Calculated properties

monoclinic HfO2 [P21/c], N on O's site, on the O site with 4 Hf neighbours at a mean 2.20 Å, net spin 1 μB at charge 0 and 0 μB at charge -1, in a metastable form at charge 0 / HSE06 (remark: one charge is never the lowest (negative U)) / configuration-coordinate difference ΔQ between the q = 0 and q = -1 equilibrium geometries 3.10 amu^½ Å / peak atomic displacement for the 0/-1 charge-state pair 0.17 angstrom